DFT results

TaW2Mo2 intermetallic [C2/m], under biaxial strain of +1.6% in the (001) plane by PET-OMat-S (machine-learned potential) => volume 16.6 Å³/atom
BaSnCO [P3m1] by SevenNet-0 (machine-learned potential) => elastic constant C11 111.3 GPa, elastic constant C12 54.15 GPa, elastic constant C13 52.48 GPa, elastic constant C33 116.1 GPa, elastic constant C44 -6.91 GPa
SnGe3O8 [C2/m], uniaxial strain ε = -0.5% along [001] by GGA-PBEsol => calculated smallest direct gap 1.550 eV
IrCo2Ni intermetallic [P4/mmm], P = 4 GPa by MACE-MPA-0 (machine-learned potential) => lowest optical phonon at the zone centre (negative if imaginary) 115.2 cm⁻¹
W3CrO12 [P4] by PET-OMat-S (machine-learned potential) => lowest optical phonon at the zone centre (negative if imaginary) -110.0 cm⁻¹
hafnium tantalum selenide (HfTaSe4) [P2/m], under biaxial strain of -1.2% in the (100) plane by GGA-PBE => density of states within about 0.2 eV of the Fermi level 0.347 states/eV per atom
In3AsSb2 [I4/mmm], under biaxial strain of -1.5% in the (001) plane by GGA-PBE => energy relative to the unstrained cell 5.315 meV/atom, mean in-plane stress, positive in tension -1.979 GPa
rock salt SnAs by GGA-PBEsol => lattice constant a 5.717 Å, density 6.881 g/cm³, mean distance to the nearest neighbour 2.859 Å, shortest distance from As to its first shell of neighbours 2.859 Å, longest distance from As to its first shell of neighbours 2.859 Å; vs measured: a = 5.725 Å (rock salt)